Computed values

| formula | case | theory | remark | result |
|---|---|---|---|---|
| amorphous In-Ga-O with In:Ga = 1:5 | metal with a share of the trapped electrons at interstitial H (charge -1; with two electrons trapped on metals) | LAK on r2SCAN geometries | such values missed their lab check; a learned potential made the glass; some sites may ionize in a larger cell; some sites aren't minima in HSE06; most sites include a lasting rearrangement of the glass; most sites are probably less stable than at charge +1 | size of the quadrupole coupling C_Q of ⁷¹Ga (mean over 35 sites where that is Ga) 25.0 MHz; size of the quadrupole coupling C_Q of ⁷¹Ga (lowest of 35 sites where that is Ga) 13.2 MHz; size of the quadrupole coupling C_Q of ⁷¹Ga (highest of 35 sites where that is Ga) 40.2 MHz; scatter (1σ) of the size of the quadrupole coupling C_Q of ⁷¹Ga (over 35 sites where that is Ga) 6.5 MHz; size of the quadrupole coupling C_Q of ⁷¹Ga (mean over the 32 sites where it's bonded to 3 O) 25.1 MHz; size of the quadrupole coupling C_Q of ⁷¹Ga (mean over the 3 sites where it's bonded to 4 O) 24.1 MHz |
| amorphous In-Ga oxide (In:Ga = 3:1) | metal with a share of the trapped electrons at an O vacancy holding one H (charge -1; with two electrons trapped on metals) | LAK on r2SCAN geometries | such values missed their lab check; a learned potential made the glass; most sites may ionize in a larger cell; some sites aren't minima in HSE06; some sites include a lasting rearrangement of the glass; most sites are probably less stable than at charge +1 | size of the quadrupole coupling C_Q of ⁷¹Ga (mean over 8 sites where that is Ga) 24.9 MHz; size of the quadrupole coupling C_Q of ⁷¹Ga (lowest of 8 sites where that is Ga) 16.3 MHz; size of the quadrupole coupling C_Q of ⁷¹Ga (highest of 8 sites where that is Ga) 36.2 MHz; scatter (1σ) of the size of the quadrupole coupling C_Q of ⁷¹Ga (over 8 sites where that is Ga) 6.9 MHz |
| InGaZnO4 (amorphous, low density, 4.75 g/cm³) | nearest metal to an H on metal at an O vacancy holding two H (charge 0) | HSE06 on r2SCAN geometries | such values missed their lab check; a learned potential made the glass; some sites include a lasting rearrangement of the glass | size of the quadrupole coupling C_Q of ⁷¹Ga (highest of 8 sites where that is Ga) 38.8 MHz; scatter (1σ) of the size of the quadrupole coupling C_Q of ⁷¹Ga (over 8 sites where that is Ga) 11.2 MHz |